DFT results

Q: What does HSE06 give for a pair made of a Cl-on-O substitution and a Nb-on-Zr substitution (Cl_O–Nb_Zr) in baddeleyite (ZrO2) (S = 1/2 center of charge +1 and roughly C1 symmetry, on the O site coordinated by 3 Zr at 2.09 Å on average)?
A: The summed spin population Σρ(Cl) is 0.02 electrons, the summed spin population Σρ(Nb) is 0.74 electrons, the summed spin population Σρ(O) is 0.19 electrons and the summed spin population Σρ(Zr) is 0.04 electrons.